First-principles data

PBEsol ΔSCF on r²SCAN+rVV10 geometries gives a surface Hf atom (bonded to 5 O, and to F of the adsorbate; 0.9 Å below the adsorbate-free surface's top heavy atom; one of 2 alike) beside reacted F2 (split into 2 × F (on Hf)) on bare (001) surface of monoclinic HfO₂ (coverage 0.95 per nm²) (remark: its lab check passed, but had no case like this; the surface is metastable, as it has a lower form; other products may be lower; less sure for a transition metal in a compound) a core-level Hf 4f7/2 binding-energy shift (relative to the substrate's own line) of 0.36 eV.